DFT results

Within hybrid DFT (HSE06), a complex of Ca at the Al position and Cl at the O position in α-Al₂O₃ (charge +2, spin 1, about C1 symmetry, nucleus: Al with 6 O at 1.78 to 2.24 Å, 2.24 Å from the atom with the most spin) (remark: the isotropic part lacks core polarization) is found to have a smallest-magnitude principal component of A(²⁷Al) of -10.2 MHz, a principal ²⁷Al hyperfine coupling of second-largest magnitude of -10.7 MHz and an aluminum-27 A-tensor principal value with the largest magnitude of -11.0 MHz. A complex of Ga at the Al position and a N-site vacancy in 2H-AlN (charge +2, spin 1/2, about Cs symmetry, nucleus: Al with 3 N at 1.83 to 1.84 Å, 3.39 Å from the atom with the most spin, mean of 2 alike) was studied in hybrid DFT (HSE06) (remark: the isotropic part lacks core polarization), where its smallest-magnitude principal component of A(²⁷Al) equals 29.2 MHz, its principal ²⁷Al hyperfine coupling of second-largest magnitude equals 29.5 MHz and its aluminum-27 A-tensor principal value with the largest magnitude equals 61.8 MHz.